formula; space group; system; method; remark; result
orthorhombic Ba2SiO4; Pnma; Si vacancy; r2SCAN with HSE06 band edges; further charges may be stable; "no-phonon line energy for electron trapping by the defect in charge state -3 3.24 eV; lattice reorganization energy λ (e⁻ capture, initial q = -3) 1.04 eV; average phonon energy ⟨ħω⟩ for electron trapping at a defect of charge -3 39 meV; lower bound on the HR factor for electron capture at charge -3 26.6; classical electron capture barrier ΔEb (initial charge -3) 1.15 eV; free-to-bound emission peak (radiative electron capture, initial q = -3) 2.19 eV"
NixZn1−xWO4 (x = 0.625); P2/c; randomly mixed alloy; r2SCAN+U; -; volume per atom 11 A^3/atom